Computed values

When Ce2PdPt5Al4 in Cmmm (on the lattice of Ca2PdPt5Al4) is calculated with r2SCAN, the net spin moment is 0.18 μB/atom.

We ran r2SCAN on beta-USi2 in P6/mmm (+1% biaxial strain in the (10-10) plane) and found that its net spin moment is 0.73 μB/atom.

We ran LDA on VPt2S2Se4 in P-3m1 (spins alternating (0001) planes) and found that its net spin moment is 0.00 μB/atom.

We ran HSE06 on rosiaite-type NiSb2O6 in P-31m (at 3 GPa) and found that its net spin moment is 0.22 μB/atom.